DFT results

[RPBE on rescaled r²SCAN geometries] rhodium aluminide (RhAl) [Pm-3m], isolated 1.05 nm thick (110) slab, 5 atomic layers thick, top surface covered by an ordered oxygen overlayer at 8 atoms nm⁻² (remark: this method missed its lab check on elements' work functions): work function (mean of the top and bottom faces) = 5.23 eV
[ωB97M-V//ωB97X-D3(BJ)] gas-phase ion-pair formation e⁻ + Hf(CF3)(OMe)3 → Hf(CF3)(OMe)2⁺ (rearranged) + OCH3⁻ + e⁻ (remark: not checked against measurements): thermochemical threshold energy at 0 K = 8.73 eV
[r²SCAN+rVV10] CoCp(CO)2 adsorbed on hydroxylated bixbyite Y2O3(111), with 3.1 bridging OH per nm², coverage 0.52 per nm², intact (remark: a bond of the surface opens): largest change in C-C bond length on adsorption = -0.023 Å
[RPBE//rev-vdW-DF2] reaction Ru(dmbd)(CO)3* → Ru(dmbd)(CO)2* + CO* on Ru(0001) precovered with 7.5 H per nm², 1.59 nm² cell, dmbd: 2,3-dimethylbutadiene: energy of the transition state relative to the gas-phase reactant = -0.54 eV, energy of the transition state less that on the clean surface, both relative to the gas = 0.41 eV
[r²SCAN-D4//ωB97X-D3(BJ)] gas-phase dissociation SnF4(NMe3) → SnF3(NMe3) + F (remark: not checked against measurements): bond dissociation energy at 0 K = 4.78 eV
[scalar-relativistic PBE0] free pair of neutral carbon and rubidium atoms, lowest-energy electronic solution found, head-on encounter, energy as ECM (remark: not checked against measurements): distance of closest approach (at 1 eV) = 1.799 Å, distance of closest approach (at 3 eV) = 1.596 Å, distance of closest approach (at 10 eV) = 1.323 Å, distance of closest approach (at 30 eV) = 1.083 Å, distance of closest approach (at 100 eV) = 0.832 Å, distance of closest approach (at 300 eV) = 0.598 Å
[ωB97X-D3(BJ)] gaseous OsMe3⁺, triplet, cation of: trimethylosmium: shortest Os-C distance (center to ligand) = 1.983 Å, longest Os-C distance (center to ligand) = 2.000 Å, smallest C-Os-C angle = 109 degrees, largest C-Os-C angle = 110 degrees
[HISS] m-hafnium dioxide, Sr substituting for Hf, total spin moment of 0 μB in the 0 charge state and 1 μB in the -1 charge state, with a metastable structure in the 0 charge state (remark: one charge is never the lowest (negative U)): mass-weighted displacement ΔQ between the charge states (0/-1) = 5.21 amu^½ Å, largest displacement of an atom between the charge states (0/-1) = 0.59 Å
[r²SCAN] asymmetric (1 2 -5)/(-1 1 -4) interface between Os2Al3-type Ru2Al3 grains misoriented by 50°: radius of the largest interstitial hole, to the nearest nucleus = 2.24 Å
[PBE0-D3(BJ)//ωB97X-D3(BJ)] gaseous Ru(dmbd)⁻, doublet, anion of: (2,3-dimethylbutadiene)ruthenium: electronic energy of the quartet relative to the doublet = 0.32 eV
[r²SCAN+rVV10] mono-F-terminated Si(111), one F per top-layer Si, etch step (*Si)3Si• + SF6(g) → (*Si)3SiF + SF5(g) (the dangling bond taking F from SF6), surface unit cell of 1.15 nm²: zero-point correction to the activation barrier (from the adsorbed state) = -0.08 eV, zero-point correction to the transition-state energy (relative to the separated reactants) = -0.07 eV, zero-point correction to the adsorption energy before reaction = 0.01 eV, zero-point correction to the reaction energy (from the separated reactants to the separated products) = -0.08 eV
[DD-PBE0 on HSE06 geometries] gallium(III) arsenide (GaAs), pair made of O substituting for As and the Ga vacancy, charge 0, spin 1, about Cs symmetry, nucleus: As with 4 Ga at 2.45 to 2.49 Å, 6.77 Å from the atom with the most spin, mean of 2 alike: quadrupole coupling eQVzz/h of ⁷⁵As = 17.4 MHz, net spin on the atom (in its Voronoi cell) = 0.029 electrons